Ca3Pt2Au (P4/mmm) by HSE -> calculated band gap E_g 0.0 eV
Mo3WS12 (P4) by PBEsol+DMFT -> calculated band gap E_g 0.9 eV